Computed values

Within HSE06, HfZr₄C₅ [C2/m] is found to have a density of states within about 0.4 eV of the Fermi energy of 0.108 states/eV per atom. Zr₆FeSb₂ [P31m] was studied in PBEsol, where its density of states within about 0.4 eV of the Fermi energy equals 0.952 states/eV per atom. SnZrNb₂S₈ [P3m1] was studied in rVV10, where its density of states within about 0.4 eV of the Fermi energy equals 0.376 states/eV per atom. Within r²SCAN+SOC, a neutral Si vacancy (next to 2 Hf, 2 Si and 5 Ti) in HfTi3Si4 [Pmc21] (32-atom cell) is found to have a density of states within about 0.4 eV of the Fermi energy of 0.500 states/eV per atom. A neutral Cu-on-Ni antisite in NiCuIn3 [P3m1] (30-atom cell) was studied in HSE06, where its density of states within about 0.4 eV of the Fermi energy equals 0.213 states/eV per atom. Within r²SCAN+SOC, a Pd dopant on an Au site (Pd_{Au}) (5-fold site) in LaAu₃In₄ [P4/mmm] (1 out of 12) is found to have a density of states within about 0.4 eV of the Fermi energy of 0.415 states/eV per atom. AuAg₄Al [Cmmm] was studied in HSE06, where its density of states within about 0.4 eV of the Fermi energy equals 0.253 states/eV per atom. Within LDA, a neutral Hf-on-In antisite (Hf_{In}) in Hf₄ZnInN₂ [P-6m2] (32-atom host supercell) is found to have a density of states within about 0.4 eV of the Fermi energy of 0.459 states/eV per atom. Within SCAN, Rh2Sn [Pnma] is found to have a density of states within about 0.4 eV of the Fermi energy of 0.680 states/eV per atom. Within HISS, the neutral H interstitial (Hᵢ) in Y₄Pd₃Ge [Pmm2] (32-atom host supercell) is found to have a density of states within about 0.4 eV of the Fermi energy of 0.487 states/eV per atom. Within r²SCAN+rVV10, the neutral H interstitial (Hᵢ) in CoCN₂ [P6₃/mmc] (32-atom host supercell) is found to have a density of states within about 0.4 eV of the Fermi energy of 0.180 states/eV per atom, an electron spin polarization in an energy window around E_F of -52.50 %, a total magnetic moment per cell of 8.994 Bohr magnetons and a maximum atom-resolved spin moment of 2.243 Bohr magnetons. Within r²SCAN+SOC, a P dopant on a C site (P_{C}) (site 3 of 8) in TaNbC₂ [R3m] (x_P = 4.17%) is found to have a density of states within about 0.4 eV of the Fermi energy of 0.331 states/eV per atom.